Computed values

crystal & space group & functional & result \\
\hline
TiOF2 & P4/mmm & r²SCAN & nearest-neighbour Ti–O distance 1.83 Å; nearest-neighbour Ti–F distance 1.95 Å \\
monoclinic Ba3AsI2 & C2/m & r²SCAN+rVV10 & nearest-neighbour Ba–As distance 3.23 Å; nearest-neighbour Ba–I distance 3.45 Å \\
Pr2Pd2Cd & P4/mbm & r²SCAN & Pd–Pd nearest-neighbor distance 2.80 Å; nearest-neighbour Pr–Pd distance 2.95 Å; nearest-neighbour Pd–Cd distance 3.08 Å \\
tetragonal VMn5Al4 & P4/mmm & r²SCAN & nearest-neighbour V–Mn distance 2.60 Å; nearest-neighbour Mn–Al distance 2.63 Å \\
AcUZrS6 & P-31c & r²SCAN+rVV10 & nearest-neighbour Zr–S distance 2.56 Å; nearest-neighbour U–S distance 2.61 Å; nearest-neighbour Ac–S distance 2.99 Å \\
orthorhombic YZr5Zn6 & Immm & r²SCAN & nearest-neighbour Zr–Zn distance 2.86 Å; nearest-neighbour Y–Zn distance 2.95 Å \\
tetragonal CuMg7O8 & P4/mmm & r²SCAN & nearest-neighbour Mg–O distance 2.08 Å; nearest-neighbour Cu–O distance 2.10 Å \\
CaPtZnGa2 & Imm2 & r²SCAN & nearest-neighbour Pt–Ga distance 2.45 Å; nearest-neighbour Pt–Zn distance 2.56 Å; nearest-neighbour Ca–Pt distance 3.20 Å \\
rhombohedral Ca2Pd3Ga & R-3m & r²SCAN & nearest-neighbour Pd–Ga distance 2.62 Å; nearest-neighbour Ca–Pd distance 3.00 Å \\
rhombohedral ordered BaPt3As0.5P0.5 & R-3m & r²SCAN & nearest-neighbour Pt–P distance 2.35 Å; nearest-neighbour Pt–As distance 2.52 Å; nearest-neighbour Ba–Pt distance 3.34 Å \\
monoclinic EuVSi2O7 & C2 & r²SCAN+U & nearest-neighbour Si–O distance 1.61 Å; nearest-neighbour V–O distance 1.92 Å; nearest-neighbour Eu–O distance 2.29 Å \\
monoclinic C10H10N4O4S2 & P21/c & r²SCAN+rVV10 & nearest-neighbour H–N distance 1.02 Å; nearest-neighbour C–H distance 1.08 Å; nearest-neighbour C–O distance 1.26 Å; nearest-neighbour C–N distance 1.32 Å; C–C nearest-neighbor distance 1.33 Å; nearest-neighbour C–S distance 1.73 Å \\
tetragonal Ti7Zn & I4/mmm & r²SCAN & Ti–Ti nearest-neighbor distance 2.87 Å; nearest-neighbour Ti–Zn distance 2.87 Å \\
orthorhombic Na2ZnF5 & Immm & r²SCAN & nearest-neighbour Zn–F distance 1.92 Å; nearest-neighbour Na–F distance 2.32 Å \\
monoclinic Ba3Ti2MoO9 & C2/m & r²SCAN+U & nearest-neighbour Ti–O distance 1.94 Å; nearest-neighbour Mo–O distance 2.02 Å; nearest-neighbour Ba–O distance 2.83 Å \\
monoclinic FrVOCl4 & C2 & r²SCAN+U+rVV10 & nearest-neighbour V–O distance 1.57 Å; nearest-neighbour V–Cl distance 2.25 Å; nearest-neighbour Fr–O distance 3.54 Å \\